First-principles data

* Co$_3$Sn$_3$H (No. 187): r2SCAN density 8.49 g/cm³, cohesive energy 3.61 eV/atom, states at Fermi level 0.271 per eV per atom
* Li$_2$Ni$_3$P (No. 164): PBE density 5.86 g/cm³, energy above competing phases 97 meV/atom, cohesive energy 3.82 eV/atom, states at Fermi level 0.64 per eV per atom
* HgTiMoO$_6$ (No. 8): r2SCAN+D4 density 6.32 g/cm³
* MgCuAl (No. 74): PBEsol density 4.10 g/cm³, states at Fermi level 0.22 per eV per atom
* CsCl-type RuSi (Pm-3m): r2SCAN density 8.67 g/cm³, energy above competing phases 10 meV/atom, cohesive energy 6.13 eV/atom, states at Fermi level 0.12 per eV per atom; vs measured: density = 8.5 g/cm³ (β, B2)
* chalcopyrite AgGaSe$_2$ (No. 122): r2SCAN+D4 density 5.68 g/cm³, energy above competing phases -33 meV/atom; vs measured: density = 5.84 g/cm³ (chalcopyrite, X-ray)
* TaCuGa (Cmcm): r2SCAN density 12.27 g/cm³, energy above competing phases -6 meV/atom, cohesive energy 5.15 eV/atom, states at Fermi level 0.32 per eV per atom
* KBiOF2 (P4/nmm): r2SCAN density 6.14 g/cm³, energy above competing phases 17 meV/atom, cohesive energy 3.87 eV/atom
* cubic Laves phase CaRh$_2$: r2SCAN+rVV10 density 7.83 g/cm³, energy above competing phases 8 meV/atom, cohesive energy 5.04 eV/atom, states at Fermi level 1.12 per eV per atom
* Ba$_2$SnBrF$_5$ (No. 99): r2SCAN density 5.21 g/cm³, energy above competing phases 3 meV/atom, cohesive energy 4.82 eV/atom
* Li$_4$AlH$_3$O$_2$ (No. 166): r2SCAN+D4 density 1.86 g/cm³, energy above competing phases 27 meV/atom
* Ba$_2$PCl (No. 166): r2SCAN density 3.98 g/cm³, energy above competing phases -53 meV/atom, cohesive energy 4.16 eV/atom; vs measured: density = 4.01 g/cm³ (anti-α-NaFeO2 type)
* CsAg3Se2 (C2/m): r2SCAN+rVV10 density 6.65 g/cm³, energy above competing phases -20 meV/atom, cohesive energy 3.15 eV/atom
* ThSi (Pnma): r2SCAN density 8.86 g/cm³, energy above competing phases -29 meV/atom, cohesive energy 6.02 eV/atom, states at Fermi level 0.55 per eV per atom; vs measured: density = 9.03 g/cm³ (orthorhombic, theoretical density)
* Mg$_2$GeO$_4$ (No. 62): r2SCAN density 4.04 g/cm³, energy above competing phases 18 meV/atom, cohesive energy 5.22 eV/atom; vs measured: density = 4.029 g/cm³ (olivine, single crystal, 298 K)
* Hf$_2$BBi (No. 194): r2SCAN density 12.46 g/cm³, energy above competing phases -21 meV/atom, cohesive energy 5.86 eV/atom, states at Fermi level 0.47 per eV per atom
* Li2RuSi3 (P63/mmc): r2SCAN density 3.90 g/cm³, energy above competing phases 72 meV/atom, cohesive energy 4.25 eV/atom, states at Fermi level 0.51 per eV per atom
* ThSnTe (No. 129): r2SCAN density 8.84 g/cm³, energy above competing phases -124 meV/atom, cohesive energy 4.96 eV/atom, states at Fermi level 0.21 per eV per atom
* YPtPb (P-62m): r2SCAN density 11.99 g/cm³, energy above competing phases -18 meV/atom, cohesive energy 5.17 eV/atom, states at Fermi level 0.38 per eV per atom
* Li6V9O8(PO4)4 (P-3m1): r2SCAN+U density 4.07 g/cm³, energy above competing phases 110 meV/atom
* AcPd5P3 (Cmcm): r2SCAN density 9.11 g/cm³, energy above competing phases 15 meV/atom, cohesive energy 4.58 eV/atom, states at Fermi level 0.52 per eV per atom
* PdBeSi (No. 216): PBEsol density 5.68 g/cm³, states at Fermi level 0.37 per eV per atom
* Li4CaSb2 (P63/mmc): r2SCAN density 3.35 g/cm³, energy above competing phases 54 meV/atom, cohesive energy 2.77 eV/atom
* Zn$_2$PdO$_3$ (No. 131): r2SCAN density 6.53 g/cm³, energy above competing phases 44 meV/atom, cohesive energy 3.84 eV/atom